DFT results

CdHg<sub>2</sub>Te<sub>2</sub>Se [No. 36], hydrogen interstitial (H<sub>i</sub>) / the study of a defect (r2SCAN+rVV10, against HSE06's band edges) / defect formation energy (DFE) with E<sub>F</sub> at the center of the band gap, under defect-favoring growth conditions: 1.13 eV
Sc<sub>2</sub>Se<sub>3</sub> [No. 70], tin interstitial (Sn<sub>i</sub>) / the study of a defect (r2SCAN, against HSE06's band edges) / defect formation energy (DFE) with E<sub>F</sub> at the center of the band gap, under defect-favoring growth conditions: 0.64 eV / interstitial E<sub>f</sub> at E<sub>F</sub> = E<sub>g</sub>/2 (elemental chemical potential): 0.64 eV / ΔH<sub>f</sub> of the defect at E<sub>F</sub> = E<sub>VBM</sub> + E<sub>g</sub>/2 on its energetically preferred site, in its most favorable growth limit: 0.64 eV
SrNb2O4 [Pbcm], La on Sr's site / the study of a defect (r2SCAN, against HSE06's band edges) / defect formation energy (DFE) with E<sub>F</sub> at the center of the band gap, under defect-favoring growth conditions: 0.95 eV
ZnCd<sub>2</sub>Te<sub>3</sub> [No. 9], tellurium-site nitrogen (N<sub>Te</sub>) / the study of a defect (r2SCAN+rVV10, against HSE06's band edges) / defect formation energy (DFE) with E<sub>F</sub> at the center of the band gap, under defect-favoring growth conditions: 2.32 eV / ΔH<sub>f</sub> of the defect at E<sub>F</sub> = E<sub>VBM</sub> + E<sub>g</sub>/2 on its energetically preferred site, in its most favorable growth limit: 2.32 eV
Zn<sub>2</sub>CdSe<sub>3</sub> [No. 9], selenium-site antimony (Sb<sub>Se</sub>) / the study of a defect (r2SCAN+rVV10, against HSE06's band edges, with one trapped carrier's self-interaction removed) / defect formation energy (DFE) with E<sub>F</sub> at the center of the band gap, under defect-favoring growth conditions: 1.26 eV / ΔH<sub>f</sub> of the defect at E<sub>F</sub> = E<sub>VBM</sub> + E<sub>g</sub>/2 on its energetically preferred site, in its most favorable growth limit: 1.26 eV
wurtzite InAs [P63mc], Pd on In's site / the study of a defect (r2SCAN, against HSE06's band edges) / defect formation energy (DFE) with E<sub>F</sub> at the center of the band gap, under defect-favoring growth conditions: 2.03 eV
beta-CdP<sub>2</sub> [No. 96], phosphorus-site antimony (Sb<sub>P</sub>) / the study of a defect (r2SCAN, against HSE06's band edges) / defect formation energy (DFE) with E<sub>F</sub> at the center of the band gap, under defect-favoring growth conditions: 0.46 eV
calcium ferrite-type In<sub>2</sub>SrO<sub>4</sub>, indium-site platinum (Pt<sub>In</sub>) / the study of a defect (r2SCAN, against HSE06's band edges, with one trapped carrier's self-interaction removed) / defect formation energy (DFE) with E<sub>F</sub> at the center of the band gap, under defect-favoring growth conditions: -0.06 eV